HSE06 hybrid DFT run on hexagonal YbPdPb(10-10) slab [P-62m], 13.5 Å thin film finished: WF = 3.26 eV
HSE06 hybrid DFT run on tetragonal Sr2Ni4SnSb3 [P-4m2], neutral antisite Sn on the Sr sublattice, 30 atoms per supercell finished: density of states within about 0.4 eV of the Fermi energy = 0.405 states/eV per atom
r2SCAN meta-GGA run on tetragonal Fe4Pt5 [I4/mmm], neutral vacancy on the Pt sublattice (next to 6 Fe and 6 Pt), 27 atoms per supercell finished: density of states within about 0.4 eV of the Fermi energy = 0.722 states/eV per atom, near-EF spin polarization = -50.33 %, total spin moment per cell = 43.9 μB, highest spin magnetic moment among all atomic sites = 3.367 μB
WC run on GaAlAsSb [Pmc21], (010) surface, 21.6 Å film finished: E_vac − E_VBM = 4.64 eV
PET-OMat-S (machine-learned potential) run on Cu3Sn [Pm-3m], (111) surface, 11.0 Å film finished: surface energy per unit area = 0.72 J m⁻²
r2SCAN meta-GGA run on orthorhombic Ba3CaCo2Na2N2 [Fmmm] finished: D_calc = 4.499 g/cm³, average distance from each atom to its closest neighbor = 2.542 Å, unit-cell edge length a = 7.134 Å, b-axis lattice constant = 11.41 Å, c-axis lattice parameter = 11.68 Å, average distance from Ba to its 2 nearest neighbors = 2.921 Å
HSE06 hybrid DFT run on rhombohedral MgSnF6 (magnesium hexafluorostannate) [R-3], (11-20) facet, 8.0 Å thin film finished: average distance from each atom to its closest neighbor = 1.945 Å, distance between the top and bottom atomic planes of the slab = 7.677 Å, minimum nearest-neighbour distance = 1.891 Å
PET-OMat-S (machine-learned potential) run on Rh4NiZn [C2/m], (010) surface, 11.8 Å film finished: surface energy per unit area = 2.33 J m⁻²
PET-OMat-S (machine-learned potential) run on tetragonal Zr4CoGa [P4/mcc], neutral antisite Ga on the Co sublattice, pure-element reservoirs, 24-atom supercell finished: E_f = -0.14 eV
r2SCAN meta-GGA run on monoclinic MnCu2O5 [C2/m], neutral antisite Mn on the Cu sublattice (4-fold site), pure-element reservoirs, 32-atom supercell finished: E_f = -4.68 eV
BEEF-vdW run on monoclinic Sc6AsS5 [C2/m] (remark: doubtful: it includes the strain energy of another functional's geometry) finished: formation enthalpy = -1.81 eV per atom
PBEsol+U run on orthorhombic Cd3ZnS3Se [Amm2], neutral antisite S on the Se sublattice, 32 atoms per supercell finished: calculated largest eigenvalue gap in the neighborhood of the Fermi level = 0.823 eV, calculated energy gap between occupied and unoccupied states = 0.823 eV
PET-OMAD-S (machine-learned potential) run on Mg3Y3Zn2Al [P31m], neutral Zn vacancy, 27-atom cell, from the pure elements (remark: doubtful: it relaxed to a cell whose proportions differ from the given one's by over 8%) finished: E_f = 1.39 eV
r2SCAN meta-GGA run on Sc6As3SeS2 [C2/m], neutral Sc vacancy (next to 3 As and 3 S), 36-atom cell finished: average outward displacement of the defect's nearest neighbors = 0.031 Å, maximum host-atom displacement Δr_max = 0.089 Å
HSE06 hybrid DFT run on cubic HfZrMoIr(110) slab [F-43m], 4.6 Å thin film (remark: doubtful: it includes the strain energy of another functional's geometry) finished: surface energy per unit area = 2.38 J m⁻²
BEEF-vdW run on orthorhombic YRuSi [Pnma] finished: density of states within about 0.4 eV of the Fermi energy = 0.688 states/eV per atom